Simulation summary

r2SCAN+rVV10 run on clean Si(001) 2×1 surface terminated by two atomic layers of Ge, neutral N atom on Si's site, 2.36 nm² surface cell (remark: this method missed its lab check; includes a rearrangement of the surface; the dopant has lost some of that site's bonds) finished: ΔE(9→3) between dimer rows, negative when favorable = 0.07 eV
HSE06 on r2SCAN geometries run on ZnTe (space group F-43m) doped with Li to 1.1×10²¹ cm⁻³ (6.25% substitution of Zn), periodically repeated neutral impurity, at the pure host's r2SCAN+rVV10 lattice constants, SOC not included (remark: this method missed its lab check) finished: blue shift of the absorption edge = 0.519 eV, hole optical effective mass = 0.556 m0, Drude plasma frequency = 1.66 eV
ωB97X-D3(BJ) run on the gas-phase ligand exchange Al(CH3)2Cl + BCl3 → Al(CH3)Cl2 + BCl2CH3 finished: bond length r(Al–C) (reactant 1, reacting bond) = 1.94 angstrom, Mayer bond order of the reacting Al-C bond in the first reactant = 1.10, q(Al) (Hirshfeld, reactant 1) = 0.58 e, length of the boron–chlorine bond that reacts in the second reactant = 1.74 angstrom, Mayer's bond order for the reacting boron-chlorine bond in the second-listed reactant = 1.33, boron partial charge in reactant 2 (Hirshfeld scheme) = 0.16 e
RPBE//rev-vdW-DF2 run on elementary step Si₃H₈* → SiH₃SiH₂* + SiH₃* on NiSi(111) (Ni/Si termination) precovered with 1.3 N,N'-diisopropylacetamidinate per nm², 1.54 nm² cell, iPr-amd: N,N'-diisopropylacetamidinate (remark: not checked against measurements; an adsorbed state may be short-lived; only a state on top of the layer, and a chemisorbed one may have been missed; it may split as it lands) finished: ΔE of reaction with adsorbates at infinite separation = -0.45 eV
CCSD(T)//ωB97X-D3(BJ) run on gas-phase dissociative ionization e⁻ + SiMe3(NEtMe) → SiMe2(NEtMe)⁺ + CH3 + 2 e⁻ (remark: not checked against measurements) finished: thermodynamic energy threshold E_thr at 0 K = 9.22 eV
r²SCAN run on Mg diffusion in bulk fcc Rh (remark: this method missed its lab check) finished: Q (formation + migration) = 3.59 eV
HSE06 on r2SCAN geometries run on amorphous In-Ga oxide (In:Ga = 3:1), O atom (bonded to 3 In and 1 Ga; 3.55 Å from the defect) at an O vacancy (charge 0; the missing O was bonded to 3 In and 1 Ga; nearest metals Ga at 1.6 Å, In at 2.0 Å, In at 2.3 Å, In at 2.7 Å and Ga at 3.4 Å) (remark: such values missed their lab check; a learned potential made the glass; it may ionize in a larger cell) finished: ¹⁷O quadrupole coupling C_Q (eQV_zz/h) = -3.25 MHz
r²SCAN run on Ir at the Σ19 (116)[1-10] symmetric tilt grain boundary in bcc Mo, substituting on the most compressed Mo site, one solute atom per 0.61 nm² (remark: this method missed its lab check) finished: solute segregation energy, referenced to a substitutional site in bulk Mo (negative values favour segregation) = -1.42 eV
DD-PBE0 run on V_O defect in amorphous In-W-Zn oxide, In/W/Zn = 3/1/2, mean value over the sites (remark: a learned potential made the glass; not checked against measurements) finished: lowest vacancy hopping barrier for a single hop in the +2 charge state = 0.66 eV
r²SCAN run on amorphous indium gallium oxide with an atomic In:Ga ratio of 1:2, O atom (bonded to 1 In and 2 Ga; 3.23 Å from the defect) at an O vacancy with one H 2.3 Å away (charge -1; as H on metal; the missing O was bonded to 1 In and 3 Ga; the metals nearest to the vacant site are Ga at 1.6 Å, Ga at 1.7 Å, Ga at 2.3 Å, In at 2.7 Å and Ga at 3.3 Å) (remark: such values missed their lab check; a learned potential made the glass; metals trap two of the electrons, and in HSE06 such forms are almost never as stable as charge +1) finished: ¹⁷O quadrupole coupling C_Q (eQV_zz/h) = 5.45 MHz, asymmetry parameter of the nuclear quadrupole interaction = 0.41
r2SCAN on r2SCAN+rVV10 geometries run on clean Cu(111) surface, Cl atom (bonded to 3 Cu of the surface; one of 2 alike) of the adsorbed product of the step SiH2Cl* → SiH2* + Cl* (earlier: SiH2Cl2 dissociates at its bond to Cl), surface coverage 1.14 nm⁻² (remark: the product may have lower forms) finished: Cl Bader charge (ground state) = -0.55 e, Cl Bader charge (core-hole state, incl. hole charge) = -0.03 e, ΔN_Bader of the adsorbate (core-hole state minus ground state, overestimates charge transfer) = 0.58, highest minus lowest initial-state Cl 2p3/2 core-level shift (CLS) among like atoms = 0.06 eV
HSE06 on r2SCAN+rVV10 geometries run on polar orthorhombic ZrO₂ (space group 29) with a cation-site Ce fraction of 6.25%, (001) thin film, in-plane biaxial strain +3%, one Zr₃₀Ce₂O₆₄ quasirandom supercell, homogeneous ferroelectric switching along the Pbcm path in which O²⁻ penetrates the cation planes (remark: not checked against measurements) finished: barrier height for polarization switching = 194.8 meV per formula unit